First-principles data

We ran PBE on an atomically thin sheet of SnPtS2Se2 and found that its calculated lowest direct bandgap is 1.378 eV.
When Ag3Cu3AlSn (space group #6) is calculated with r2SCAN+D3(BJ), the calculated energy gap is 0.00 eV.
We ran PBE on CdHfO3 (cadmium hafnate) (space group #161) and found that its volume per atom is 12.9 A^3/atom.
We ran WC on LiPdIn2 (space group #225) and found that its near-Fermi-level density of states (DOS, window half-width ≈ 0.2 eV) is 0.273 states/eV per atom and its ⟨vF⟩ is 10.42 10⁵ m/s.
When LiNbO3-type magnesium metasilicate (-2.4% isotropic strain within the (0001) plane) is calculated with r2SCAN, the mh* (harmonic average over directions) is 1.691 m0.
We ran GW (G₀W₀@PBEsol) on AlNbO4 (aluminum orthoniobate) (space group #115) and found that its calculated lowest direct bandgap is 3.620 eV.
We ran PET-OMat-S (machine-learned potential) on HfSiGe2 (space group #115) and found that its lowest zone-center optical phonon frequency (negative if imaginary) is 51.08 cm-1.
When an atomically thin sheet of PbSeO3 (lead(II) selenite) (biaxial in-plane strain ε = +3%) is calculated with PBE0@PBE, the calculated lowest direct bandgap is 5.632 eV.
When ScTiC2 (space group #166) (-2% [0001] uniaxial strain) is calculated with PBEsol, the near-Fermi-level density of states (DOS, window half-width ≈ 0.2 eV) is 0.438 states/eV per atom, the ⟨vF⟩ is 5.662 10⁵ m/s, the energy relative to the unstrained structure is 3.701 meV/atom and the uniaxial stress (+ tensile, − compressive) is -5.074 GPa.
We ran PBE on InGaSnO5 (space group #10) (-4.5% isotropic strain within the (001) plane) and found that its longest Sn–neighbour distance in the first coordination sphere is 2.178 angstrom and its relative change in the (001) interplanar spacing is 4.551 %.
When K2YV5O15 (space group #65) is calculated with r2SCAN, the maximum local spin moment is 0.000 μ_B.
When LuAgTa4O12 (space group #2) is calculated with HSE06+D3(BJ)-ATM, the calculated lowest direct bandgap is 4.030 eV.